crystal  symmetry  case  theory  ¹⁴N quadrupole coupling constant e²qQ/h [MHz]  Voronoi spin population of the atom [electrons]
β-Si3N4  P63/m  silicon vacancy (VSi), charge 0, spin 1, about Cs symmetry, nucleus: N with 3 Si at 1.74 Å, 2.79 Å from the atom with the most spin, mean of 2 alike  r2SCAN on HSE06 geometries  -2.17  0.035